DFT results

Q: What does optB88-vdW give for Mo1 Pt1 Se3 Te1 (P3m1)?
A: The calculated band gap is 0.00 eV.

Q: What does r2SCAN+D3(BJ) give for Cd2 Mg1 S4 Zn1 (P3m1) (-1.2% uniaxial strain along [11-20])?
A: The calculated band gap is 2.12 eV.

Task: estimate the optB88-vdW result for Cs2Cd2Cl3Br3 (Pmm2).
Answer: calculated band gap 1.04 eV

Task: estimate the DFT (LDA) result for Au1 Pd1 Sn2 (P-31m).
Answer: calculated band gap 0.00 eV